Simulation summary

r2SCAN+rVV10 gives RhPd4 in C2/m (remark: doubtful: a missing or small moment may come from starting with too little spin, or none) a mean density of states in a window of roughly ±0.4 eV centred on E_F of 1.625 states/eV per atom.